Computed values

ordered As2S1.5Te1.5 (R3m) | MACE-MPA-0+D3(BJ) (machine-learned potential) (remark: without LO-TO splitting) | highest zone-center phonon: 279 cm-1
Al6PAs5 (Cm) | GFN1-xTB (tight binding) (remark: without LO-TO splitting) | highest zone-center phonon: 402 cm-1